the aqueous cleavage of the Si-N bond of Si(OSiH3)3-NHSiH3 (a cluster model of silicon oxynitride) by HO2⁻ (keeping its O-O bond) (associative pathway, 3 additional explicit waters, etchant concentration 1 mol/L) was studied in LC-ωPBE-D3(BJ)/SMD//B3LYP-D4 (remark: this method missed its lab check; the change with temperature is unreliable; ωB97M-V's Si-N barriers are far below those from measured etch rates), where its common logarithm of the transition-state theory (TST) rate per bond per second in 1 molar etchant at 80 °C equals 6.0.
interstitial H near the interface of Al2SiO5 on GaN(0001) (1.8 Å into the GaN from interface 1, the Ga face, (0001), of GaN against Al2SiO5, bonded to 1 N at charge +1, bonded to 1 Ga at charge -1) was studied in HSE (remark: one site in one model; the H stays a proton, with its electrons on the stack's own atoms; this method missed its lab check), where its one third of the trace of the 69Ga hyperfine tensor A, atom with the most spin, charge state 0 equals 1768.2 MHz.